DFT results

formula  theory  minimum atom–atom distance between film and substrate [Å]  interface dipole [eV]
hexagonal Hf(10-10)/M-LiTa3O8(010) stack  r²SCAN+rVV10  2.11  -0.39